Simulation summary

When La on Hf's site next to interstitial H in HfO2 in Pca21 (charge -1, spin 1/2, about C1 symmetry, nucleus: H with 1 O at 1.61 Å, 2 Hf at 2.21 to 2.48 Å and 1 La at 2.34 Å, part of the defect and with the most spin) is calculated with PBEsol on HSE06 geometries (remark: this charge is never the stable one; the electron may be partly the host's own), the ¹H isotropic hyperfine coupling constant is 761 MHz, the ¹H anisotropic hyperfine constant b (A∥ = a + 2b) is 5.04 MHz and the local spin population from Voronoi analysis is 0.456 electrons.
We ran hybrid DFT (HSE06) on the complex formed by an interstitial hydrogen atom and an aluminum-on-titanium substitution in rutile (titanium dioxide) (charge +1, spin 1/2, about C1 symmetry, nucleus: H with 1 O at 0.98 Å, part of the defect, 2.89 Å from the atom with the most spin) and found that its ¹H isotropic hyperfine coupling constant is 0.24 MHz, its ¹H anisotropic hyperfine constant b (A∥ = a + 2b) is 2.69 MHz and its local spin population from Voronoi analysis is 0.000 electrons.